| Compound | Symmetry | System | Functional | Largest lasting moment of a d shell in the paramagnet [μB] | Largest instantaneous moment of a d shell [μB] |
|---|---|---|---|---|---|
| CoCs2S2F | P-3m1 | K_Cs, 1 in 8 | PBEsol+DMFT | 0.000 | 1.320 |
| Ni3Pd3Ge2Si | P31m | - | PBEsol+DMFT | 0.032 | 0.959 |